First-principles data

compound  space group  system  theory  remark  result
monoclinic zirconia  -  substitutional Sr impurity at the Zr site  hybrid DFT (HSE06)  the host's gap may be too narrow  transition level above valence band (0/-2) 1.30 eV; transition level below conduction band (0/-2) 3.96 eV
alpha-alumina  R-3c  Rh interstitial, net spin 0 μB at charge -1 and 1 μB at charge -2  HISS  the same atoms are lower as another defect; this method missed its lab check  transition level above valence band (-1/-2) 8.51 eV; transition level below conduction band (-1/-2) 0.93 eV
Al₇BN₈  Cm  substitutional Ru impurity at the B site, an ordered alloy  DD-RSH-CAM  less sure for a partly filled d or f shell; a charge may not be stable  transition level above valence band (+3/+2) 0.25 eV; transition level below conduction band (+3/+2) 5.66 eV
osmium atom replacing tungsten in a free-standing 2H-WSe₂ monolayer  -  -  rev-vdW-DF2  such values missed their lab check  transition level above valence band (+2/+1) -0.23 eV; transition level below conduction band (+2/+1) 1.83 eV; transition level relative to the vacuum level (+2/+1) -5.55 eV; transition level above valence band (+1/0) 0.46 eV; transition level below conduction band (+1/0) 1.14 eV; transition level relative to the vacuum level (+1/0) -4.85 eV
O_i defect in amorphous In-Ga-Zn oxide, cation ratio In:Ga:Zn = 1:2:1  -  at a site where it rests at charge 0 as a peroxide ion, with O bonded to In at 2.11 Å, Zn at 2.11 Å, and O bonded to Ga at 1.85 Å, In at 2.32 Å  DFT (r2SCAN)  a learned potential made the glass; not checked against measurements, and a related check on crystals missed; one site in one model  transition level above valence band (0/-2) 0.62 eV
zincblende Si₀.₅Ge₀.₅  F-43m  substitutional B impurity at the Si site paired with a vacancy on the Ge sublattice, an ordered alloy, net spin 1 μB at charge 0 and 0 μB at charge -1  HISS  the same atoms are lower as another defect; the spin is unsure; this method missed its lab check  transition level above valence band (0/-1) 0.79 eV; transition level below conduction band (0/-1) 0.56 eV
rutile tin dioxide  P4₂/mnm  As interstitial  hybrid DFT (HSE06)  a lower state may be missing; an unsure finite-size correction; the host's gap may be too narrow; the guest may have taken a host atom's site; this method missed its lab check  transition level above valence band (+5/+3) 1.39 eV; transition level below conduction band (+5/+3) 1.47 eV
O vacancy (V_O) in an unsupported SnO monolayer  -  -  rev-vdW-DF2  an unsure charge correction; such values missed their lab check  transition level above valence band (+2/+1) 0.84 eV; transition level below conduction band (+2/+1) 2.20 eV; transition level relative to the vacuum level (+2/+1) -4.74 eV